{"formula": "monoclinic ZnSn2", "sg": "C2/m, #12", "xc": "r2SCAN+D3(BJ)-ATM", "DOS near E_F (about ±0.2 eV) [states/eV per atom]": 0.450, "average Fermi velocity [10⁵ m/s]": 12.10}
{"formula": "rhombohedral SrCu4P2", "sg": "R-3m, #166", "xc": "r2SCAN+SOC", "DOS near E_F (about ±0.2 eV) [states/eV per atom]": 0.203}
{"formula": "tetragonal AgGa2Ge", "sg": "P4/mmm, #123", "xc": "r2SCAN", "remark": "doubtful: it relaxed to a cell whose proportions differ from the given one's by over 8%", "DOS near E_F (about ±0.2 eV) [states/eV per atom]": 0.327, "average Fermi velocity [10⁵ m/s]": 12.17, "Hill-averaged shear modulus G_H [GPa]": 4.41, "Hill Young's modulus E_H [GPa]": 12.96, "elastic tensor component C11 [GPa]": 80.32, "elastic tensor component C12 [GPa]": 68.87}
{"formula": "hexagonal YCuIn", "sg": "P6_3/mmc, #194", "xc": "AM05", "DOS near E_F (about ±0.2 eV) [states/eV per atom]": 0.643}
{"formula": "orthorhombic ScGe", "sg": "Cmcm, #63", "case": "under +3% shear between [001] and [100]", "xc": "PBEsol", "DOS near E_F (about ±0.2 eV) [states/eV per atom]": 0.504, "average Fermi velocity [10⁵ m/s]": 4.456, "E_strain [meV/atom]": 5.732, "shearing stress [GPa]": 3.315}
{"formula": "hexagonal MgTi5", "sg": "P-6m2, #187", "xc": "LDA", "DOS near E_F (about ±0.2 eV) [states/eV per atom]": 1.084}
{"formula": "ScLa2Al2", "sg": "Cmmm", "xc": "vdW-DF-C09", "DOS near E_F (about ±0.2 eV) [states/eV per atom]": 1.201}
{"formula": "trigonal MgLaNi2Sb2", "sg": "P-3m1, #164", "case": "lattice parameters set to MgLaNi2As2 values", "xc": "SCAN", "DOS near E_F (about ±0.2 eV) [states/eV per atom]": 0.448}
{"formula": "tetragonal Mg4IrCu", "sg": "I422, #97", "xc": "LDA", "DOS near E_F (about ±0.2 eV) [states/eV per atom]": 0.202}
{"formula": "YC2", "sg": "P6/mmm", "case": "on the lattice of YB2", "xc": "LDA", "DOS near E_F (about ±0.2 eV) [states/eV per atom]": 0.462, "average Fermi velocity [10⁵ m/s]": 6.473}
{"formula": "orthorhombic ZrIr", "sg": "Cmcm, #63", "xc": "r2SCAN", "DOS near E_F (about ±0.2 eV) [states/eV per atom]": 0.708}
{"formula": "tetragonal IrPdGe4", "sg": "P4/mmm, #123", "case": "lattice parameters set to IrNiGe4 values", "xc": "PBEsol", "DOS near E_F (about ±0.2 eV) [states/eV per atom]": 0.240}
{"formula": "MgZr3Au2NiAl2", "sg": "Amm2", "xc": "r2SCAN", "DOS near E_F (about ±0.2 eV) [states/eV per atom]": 0.565}
{"formula": "cubic Ba2CdSbO6", "sg": "Fm-3m, #225", "xc": "PBEsol", "DOS near E_F (about ±0.2 eV) [states/eV per atom]": 0.915, "Hill-averaged shear modulus G_H [GPa]": 48.88, "Hill Young's modulus E_H [GPa]": 125.7, "elastic tensor component C11 [GPa]": 166.2, "elastic tensor component C12 [GPa]": 63.73, "elastic tensor component C44 [GPa]": 47.39}
{"formula": "tetragonal Ni3Sn", "sg": "I4/mmm, #139", "xc": "AM05", "DOS near E_F (about ±0.2 eV) [states/eV per atom]": 0.619, "average Fermi velocity [10⁵ m/s]": 4.099, "Drude plasma energy ħω_p averaged over directions [eV]": 5.142, "free-carrier plasma energy in the ab plane [eV]": 4.395, "intraband plasma energy for polarisation parallel to the c axis [eV]": 6.378, "mean ρ_0 × λ over crystal directions [10⁻¹⁶ Ω m²]": 9.186}
{"formula": "cubic ZrRuFePb", "sg": "F-43m, #216", "xc": "HLE17", "DOS near E_F (about ±0.2 eV) [states/eV per atom]": 0.228, "average Fermi velocity [10⁵ m/s]": 1.958}
{"formula": "hexagonal MoN", "sg": "P6_3/mmc, #194", "case": "biaxial ε_∥ = -2.4%, (10-10) plane", "xc": "PBEsol", "DOS near E_F (about ±0.2 eV) [states/eV per atom]": 0.371, "E_strain [meV/atom]": 29.56, "mean in-plane normal stress in the tension-positive convention [GPa]": -20.48}
{"formula": "Fe7Al2", "sg": "P-3m1", "case": "+3.6% biaxial strain in the (0001) plane, other dimensions held", "xc": "PBEsol", "DOS near E_F (about ±0.2 eV) [states/eV per atom]": 0.767, "spin polarization near the Fermi level [%]": -20.20, "highest spin magnetic moment among all atomic sites [μ_B]": 2.447, "E_strain [meV/atom]": 34.20, "mean in-plane normal stress in the tension-positive convention [GPa]": 12.81}
{"formula": "tetragonal YFe2Ga2C", "sg": "P4/mmm, #123", "case": "biaxial ε_∥ = +1.5%, (001) plane", "xc": "HSE06", "DOS near E_F (about ±0.2 eV) [states/eV per atom]": 0.262, "E_strain [meV/atom]": 7.702, "mean in-plane normal stress in the tension-positive convention [GPa]": 6.029}
{"formula": "tetragonal Mo2IrRh", "sg": "P4/mmm, #123", "case": "biaxial ε_∥ = +0.8%, (001) plane", "xc": "MS2", "DOS near E_F (about ±0.2 eV) [states/eV per atom]": 0.502, "average Fermi velocity [10⁵ m/s]": 7.068, "E_strain [meV/atom]": 3.012, "mean in-plane normal stress in the tension-positive convention [GPa]": 4.586}
{"formula": "ScAgZn2", "sg": "Fm-3m", "xc": "LDA", "DOS near E_F (about ±0.2 eV) [states/eV per atom]": 0.354, "average Fermi velocity [10⁵ m/s]": 5.981}
{"formula": "rhombohedral Sc3S2", "sg": "R-3m, #166", "xc": "WC", "DOS near E_F (about ±0.2 eV) [states/eV per atom]": 0.967}
{"formula": "cubic TiIrCuGa", "sg": "F-43m, #216", "xc": "LDA", "DOS near E_F (about ±0.2 eV) [states/eV per atom]": 0.810, "average Fermi velocity [10⁵ m/s]": 2.895}
{"formula": "Ba3GaO", "sg": "Pm-3m", "case": "on the lattice of Ca3GaO", "xc": "PBEsol", "DOS near E_F (about ±0.2 eV) [states/eV per atom]": 0.753, "Drude plasma energy ħω_p averaged over directions [eV]": 5.092, "mean ρ_0 × λ over crystal directions [10⁻¹⁶ Ω m²]": 10.78}